Simulation summary

According to LAK ΔSCF on r2SCAN geometries, an O atom (of a hydroxyl; neighbours In at 2.22 Å (which has 4 O), In at 2.28 Å (5 O), In at 2.47 Å (6 O); H at 0.980 Å; 0.98 Å from the defect) at an O vacancy holding two H (charge +2; as one H on metal and a hydroxyl; the missing O was bonded to 4 In; nearest metals In at 2.0 Å, In at 2.1 Å, In at 2.7 Å, In at 2.8 Å and In at 3.8 Å) in amorphous In2O3 (remark: a learned potential made the glass; without the cell's charged background, about 0.2 eV higher per unit of positive charge) has an O 1s binding energy relative to the average for oxygen in the defect-free film of 1.93 eV.
According to HSE06 ΔSCF on r2SCAN geometries, the O atom (of those within 4 Å) whose 1s level changes most at an O vacancy (charge 0) in InGaZnO4 in the amorphous phase (remark: not checked against measurements; a learned potential made the glass; some sites may ionize in a larger cell; some sites include a lasting rearrangement of the glass) has an average O 1s BE shift for the 6 sites with 2 In and 1 Ga nearest neighbors (vs. the O mean in the defect-free film) of -0.40 eV, an O 1s core-level shift (CLS) averaged over the 8 sites with 2 In, 1 Ga and 1 Zn as bonded neighbours, referenced to the mean O binding energy in the defect-free film of 0.24 eV, an average O 1s BE shift for the 3 sites with 2 In and 2 Zn nearest neighbors (vs. the O mean in the defect-free film) of -0.57 eV, an average O 1s BE shift for the 3 sites with 3 In and 1 Ga nearest neighbors (vs. the O mean in the defect-free film) of -0.37 eV, an average O 1s BE shift for the 4 sites with 1 In and 2 Ga nearest neighbors (vs. the O mean in the defect-free film) of -0.13 eV and an O 1s core-level shift (CLS) averaged over the 7 sites with 1 In, 1 Ga and 1 Zn as bonded neighbours, referenced to the mean O binding energy in the defect-free film of -0.08 eV.
At the HSE06 ΔSCF on r2SCAN geometries level, an O atom (neighbours Ga at 1.88 Å (which has 5 O), Ga at 2.02 Å (5 O), In at 2.20 Å (6 O), In at 2.23 Å (5 O)) in amorphous In-Ga-O with In:Ga = 1:1 (melt-quench model no. 2, without defects) (remark: not checked against measurements; a learned potential made the glass) shows an O 1s binding energy relative to the average for oxygen in the defect-free film of 0.20 eV.
At the HSE06 ΔSCF on r2SCAN geometries level, an O atom (neighbours Ga at 1.92 Å (which has 4 O), Ga at 1.97 Å (5 O), In at 2.20 Å (6 O), In at 2.26 Å (5 O); 2.93 Å from the defect) at interstitial H (charge -1; as H on metal; nearest metals In at 1.9 Å, In at 1.9 Å, Ga at 2.7 Å, Zn at 3.0 Å and Zn at 3.0 Å) in amorphous InGaZnO_x (In/Ga/Zn molar ratio 3/1/1) (remark: not checked against measurements; a learned potential made the glass; usually not the lowest form at this charge; includes a lasting rearrangement of the glass; without the cell's charged background, about 0.2 eV higher per unit of positive charge) shows an O 1s binding energy relative to the average for oxygen in the defect-free film of 0.72 eV.
At the r2SCAN ΔSCF level, an O atom (neighbours Ga at 1.80 Å (which has 4 O), In at 2.05 Å (6 O), In at 2.16 Å (6 O); 2.2 Å from the defect) at an O vacancy (charge +2; the missing O was bonded to 1 In and 2 Ga; nearest metals Ga at 2.3 Å, In at 2.5 Å, Ga at 2.6 Å, In at 3.1 Å and In at 3.6 Å) in amorphous In-Ga-Zn oxide (In:Ga:Zn = 2:1:1) (remark: not checked against measurements; a learned potential made the glass; without the cell's charged background, about 0.2 eV higher per unit of positive charge) shows an O 1s binding energy relative to the average for oxygen in the defect-free film of -0.15 eV.
At the PBEsol ΔSCF on HSE06 geometries level, an O atom (bonded to 2 Si at 1.60 to 1.61 Å with an angle of 142°; 6.7 Å into the amorphous SiO2 from the interface) in a stack of m-HfO2(001)/a-SiO2 heterostructure (remark: atoms' shifts narrowly missed their lab check; one small model of the interface; includes this model's interface dipole) shows a ΔBE of O 1s (reference: mean line inside monoclinic HfO2) of 1.74 eV, an initial-state part of the O 1s shift (relative to the mean line inside the monoclinic HfO2) of 0.00 eV and a final-state (screening) part of the O 1s shift (relative to the mean line inside the monoclinic HfO2) of 1.74 eV.
At the r2SCAN ΔSCF on HSE06 geometries level, an O atom (bonded to 2 Al at 1.78 to 1.90 Å and 1 In at 2.05 Å; 4.7 Å from the defect's centre; 1.4 Å into the amorphous Al2O3 from the interface) at an O vacancy (charge 0; 4.5 Å into the amorphous Al2O3 from the interface) in a stack of Al2O3/In0.5Ga0.5As(001) with the substrate ending in a cation plane (remark: atoms' shifts narrowly missed their lab check; one small model of the interface; the alloy is an ordered stand-in) shows an O 1s BE shift (reference: mean peak position inside the amorphous Al2O3, defect absent) of -0.62 eV.
According to PBEsol ΔSCF on HSE06 geometries, an O atom (bonded to 3 Si at 1.76 to 1.88 Å; 2.6 Å from the defect's centre; 1.6 Å into the Si from the interface) at interstitial H (charge +1; 0.5 Å into the amorphous SiO2 from the interface) in a stack of structural model 3 of SiO2 on (001)-oriented Si (remark: atoms' shifts narrowly missed their lab check; one small model of the interface; includes a wider rearrangement of the stack; a final state kept from drawing electrons into an empty level) has a ΔEB(O 1s) relative to the same atom in the defect-free system of 1.94 eV, an O 1s initial-state shift referenced to the same atom without the defect of 2.44 eV and a core-hole screening contribution to the O 1s shift with respect to the same atom in the absence of the defect of -0.50 eV.